Simulation summary

| crystal | space group | case | functional | remark | result |
|---|---|---|---|---|---|
| CsAgCaH₄ (cesium silver calcium hydride) | I4mm, #107 | at the lattice parameters of CsKCaH₄ | r²SCAN | - | computed minimum direct energy gap 0.414 eV |
| Al₂SnSe (aluminum tin selenide) | I4̄2d, #122 | - | GGA-PBEsol | doubtful | total (electronic + ionic) dielectric constant 17 |
| BaIrGe (barium iridium germanide) | P4/nmm, #129 | -1.5% (001) biaxial strain | HSE | - | computed electronic band gap 0.0 eV |
| CdHgSTe | R3m, #160 | (101̄0) in-plane biaxial strain of -3.6%, no out-of-plane cell relaxation | HSE | - | energy relative to the unstrained structure 28.68 meV per atom; half-trace of the in-plane stress tensor (compression negative) -4.513 GPa |
| NiWP₂ (nickel tungsten phosphide) | P6₃/mmc, #194 | - | PBEsol+DMFT | - | long-time d-shell moment in the paramagnet (maximum over sites) 0.029 Bohr magnetons; largest instantaneous d-shell magnetic moment 0.998 Bohr magnetons; m*/m_band 1.086 |
| Rh-Ag-Li compound Rh₄AgLi | Pmmm, #47 | +3.6% [010]/[001] shear strain | GGA-PBEsol | - | density of states within about 0.2 eV of the Fermi energy 1.177 states/eV per atom; energy relative to the unstrained structure 5.626 meV per atom; shear stress τ 3.663 GPa |
| HfSn₂Se₅Te | Cm, #8 | at the lattice parameters of HfPt₂Se₅Te | LDA | - | computed electronic band gap 0.0 eV |
| Co₂AlGe₂ (cobalt aluminum germanide) | P3̄m1, #164 | +1% (0001) biaxial strain | GGA-PBEsol | - | lowest zone-center optical phonon frequency (negative if imaginary) 145.3 1/cm |
| As₅P₃ | P3m1, #156 | +3% axial strain along [112̄0] at fixed cross-section | rVV10 | without LO-TO splitting | top zone-centre optical mode 366 1/cm |
| Cu2InGaTe4 | I-4 | - | PET-OMat-S (machine-learned potential) | - | heat of formation -0.3 eV/atom |
| Pd₅AgSe (palladium silver selenide) | P4/mmm, #123 | - | GGA-PBEsol | - | room-temperature resistivity 11 uOhm cm |
| Li₂N₃Br | P4/mbm, #127 | - | HSE | - | computed electronic band gap 4.5 eV |